Computed values

- BaRhCu2 (#160), Cs_Ba defect, 1 in 8: HSE06 substitutional energy 1.83 eV
- ordered TiGe0.5Si1.5(110) surface (#25), 6.7 Å film: HSE06 work function 3.90 eV
- SnTe3 (#129): PBEsol+D3 calculated Eg 0.00 eV
- Bi2Sb4Te9 (#156): DD-RSH-CAM calculated largest gap near EF 0.402 eV, calculated E_LUMO − E_HOMO 0.402 eV
- Pt2Pd7 (P-62m), (10-10) surface, 19.7 Å film: EAM (force field) γ_surf 1.90 J/m^2
- cubic lanthanum sesquioxide (#206): MACE-MPA-0 (machine-learned potential) enthalpy of formation -3.63 eV per atom [measured: La2O3 (P-3m1): formation enthalpy -430.5 kcal/mol (298 K)]
- Mg4CuIn (#15): r²SCAN enthalpy of formation -0.08 eV per atom
- Heusler Co2MnGa (Fm-3m): MS-PBEl average DOS within approximately ±0.4 eV of the Fermi level 0.702 states/eV per atom, spin polarization P close to the Fermi level 37.70 %, largest single-site spin moment (m_max) 2.800 μB [measured: ordered moment 3 μB (L21, for Mn)]
- Li2GeF6 (P42/mnm), (101) surface, 8.1 Å film: HSE06 avg. NN distance rNN 1.825 Å, distance between the top and bottom atomic planes of the slab 6.814 Å, shortest nearest-neighbor distance 1.775 Å
- TaNb6Ru7(100) surface (#12), 9.2 Å film: r²SCAN work function 4.08 eV
- InGeS3, neutral Ge-on-S antisite (site 3 of 3) in a sheet, 30-atom cell, from the pure elements: PBEsol E_f 1.90 eV
- BaPtPdAl2 (Cmme): r²SCAN enthalpy of formation -0.86 eV per atom